Simulation summary

Crystal & Space group & System & Theory & Result & observed \\
\hline
Ti$_{2}$Ag$_{3}$CO$_{2}$ & R$\bar{3}$m & - & PBEsol & theoretical density 7.54 g cm⁻³; formation energy ΔE$_{cp}$ relative to the most competing phases 199 meV per atom; density of states at the Fermi energy 0.24 per eV per atom & - \\
HfZn$_{5}$ & F$\bar{4}$3m & - & r²SCAN & theoretical density 9.05 g cm⁻³; formation energy ΔE$_{cp}$ relative to the most competing phases 208 meV per atom; crystal binding energy relative to isolated atoms 2.27 eV per atom; density of states at the Fermi energy 0.38 per eV per atom & - \\
K5Na2Ca2Te3 & P-3m1 & - & r2SCAN+rVV10 & theoretical density 2.01 g cm⁻³; formation energy ΔE$_{cp}$ relative to the most competing phases 94 meV per atom; crystal binding energy relative to isolated atoms 2.42 eV per atom & - \\
VNiBe$_{2}$ & Fm$\bar{3}$m & - & PBEsol & theoretical density 5.49 g cm⁻³; formation energy ΔE$_{cp}$ relative to the most competing phases 190 meV per atom; density of states at the Fermi energy 0.87 per eV per atom & - \\
Sc$_{6}$AlB$_{10}$S$_{2}$ & P$\bar{6}$m2 & - & r²SCAN & theoretical density 3.65 g cm⁻³; formation energy ΔE$_{cp}$ relative to the most competing phases 124 meV per atom; crystal binding energy relative to isolated atoms 5.98 eV per atom; density of states at the Fermi energy 0.28 per eV per atom & - \\
cubic spinel zinc gallium oxide & - & - & r²SCAN & theoretical density 6.18 g cm⁻³; formation energy ΔE$_{cp}$ relative to the most competing phases -54 meV per atom; crystal binding energy relative to isolated atoms 4.66 eV per atom & density = 6.1544 g/cm³ \\
FePd$_{3}$ & R$\bar{3}$m & - & r²SCAN & theoretical density 10.82 g cm⁻³; formation energy ΔE$_{cp}$ relative to the most competing phases 4 meV per atom; crystal binding energy relative to isolated atoms 4.40 eV per atom; density of states at the Fermi energy 0.46 per eV per atom & - \\
KOsCl$_{6}$ & R$\bar{3}$ & - & r2SCAN+rVV10 & theoretical density 3.68 g cm⁻³; formation energy ΔE$_{cp}$ relative to the most competing phases 10 meV per atom; crystal binding energy relative to isolated atoms 3.31 eV per atom & - \\
MoPt$_{2}$ & C2/m & treated as non-magnetic & r²SCAN & theoretical density 17.78 g cm⁻³; crystal binding energy relative to isolated atoms 6.05 eV per atom; density of states at the Fermi energy 0.54 per eV per atom & - \\
Zr2V3Al & P63/mmc & - & r²SCAN & theoretical density 5.72 g cm⁻³; formation energy ΔE$_{cp}$ relative to the most competing phases 49 meV per atom; crystal binding energy relative to isolated atoms 4.97 eV per atom; density of states at the Fermi energy 0.94 per eV per atom & - \\
Cu$_{2}$Te$_{2}$Se & P$\bar{1}$ & - & r²SCAN & theoretical density 6.28 g cm⁻³; formation energy ΔE$_{cp}$ relative to the most competing phases 105 meV per atom; crystal binding energy relative to isolated atoms 2.98 eV per atom; density of states at the Fermi energy 0.22 per eV per atom & - \\
SrMg$_{2}$Ga$_{2}$N$_{4}$ & P4/m & - & r²SCAN & theoretical density 4.78 g cm⁻³; formation energy ΔE$_{cp}$ relative to the most competing phases -31 meV per atom; crystal binding energy relative to isolated atoms 4.17 eV per atom & SrMg2Ga2N4 (tetragonal, I4/m): density = 4.77 g/cm³ (173 K, calculated from X-ray cell) \\
Al$_{8}$Si & I4/mmm & - & r²SCAN & theoretical density 2.88 g cm⁻³; formation energy ΔE$_{cp}$ relative to the most competing phases 64 meV per atom; crystal binding energy relative to isolated atoms 3.65 eV per atom; density of states at the Fermi energy 0.38 per eV per atom & - \\
platinous sulfide & P4$_{2}$/mmc & - & r2SCAN+rVV10 & theoretical density 10.22 g cm⁻³; formation energy ΔE$_{cp}$ relative to the most competing phases -100 meV per atom; crystal binding energy relative to isolated atoms 5.12 eV per atom & density = 10.04 g/cm³ (298 K), cohesive energy = 921 kJ/mol (heats of formation) \\
Rb$_{4}$NaEr$_{2}$(SeO$_{3}$)F$_{9}$ & R3m & - & r2SCAN+rVV10 & theoretical density 5.05 g cm⁻³; formation energy ΔE$_{cp}$ relative to the most competing phases 30 meV per atom & - \\
Ba$_{2}$WO$_{5}$ & Pca2$_{1}$ & - & r²SCAN & theoretical density 6.25 g cm⁻³; formation energy ΔE$_{cp}$ relative to the most competing phases 92 meV per atom; crystal binding energy relative to isolated atoms 6.14 eV per atom & - \\